Computed values

r2SCAN gives hexagonal Co5Ir (P-62m, hexagonal) a total magnetic moment per atom of 1.63 μB per atom. r2SCAN predicts that RuB4 (Pmmn) has a total magnetic moment per atom of 0.00 μB per atom. r2SCAN gives tetragonal Zn2SnSiP4 (I-4, tetragonal) a total magnetic moment per atom of 0.00 μB per atom. r2SCAN gives hexagonal ordered In0.25Al0.75Te (P63mc, hexagonal) a total magnetic moment per atom of 0.00 μB per atom. HSE06+D3 predicts that orthorhombic KTlBr4 (Pnna, orthorhombic) has a total magnetic moment per atom of 0.00 μB per atom. r2SCAN gives tetragonal Cu2HgO4 (I41/a, tetragonal) a total magnetic moment per atom of 0.00 μB per atom. PBEsol predicts that hexagonal Zr5GeSb3 (P63/mcm, hexagonal) has a total magnetic moment per atom of 0.00 μB per atom. r2SCAN+rVV10 gives monoclinic Mg6AgIn3 (P21/m, monoclinic) a total magnetic moment per atom of 0.00 μB per atom. r2SCAN+rVV10 predicts that rhombohedral CdInSbS (R3m, rhombohedral) has a total magnetic moment per atom of 0.00 μB per atom. r2SCAN gives rhombohedral Mg2AlCr3S8 (R-3m, rhombohedral) a total magnetic moment per atom of 0.00 μB per atom. r2SCAN gives Li2Si (R-3m) a total magnetic moment per atom of 0.00 μB per atom. r2SCAN predicts that orthorhombic La2PdCu (Amm2, orthorhombic) has a total magnetic moment per atom of 0.00 μB per atom. r2SCAN gives tetragonal Sc2TcSi2 (P4/mbm, tetragonal) a total magnetic moment per atom of 0.00 μB per atom. r2SCAN+rVV10 predicts that tetragonal TlY5Se4 (I4/m, tetragonal) has a total magnetic moment per atom of 0.00 μB per atom. r2SCAN predicts that orthorhombic Y2ThCo (Pnma, orthorhombic) (remark: the magnetic order is undecided) has a total magnetic moment per atom of 0.20 μB per atom. vdW-DF3-opt2 gives cubic PtSnSe (P213, cubic) a total magnetic moment per atom of 0.00 μB per atom.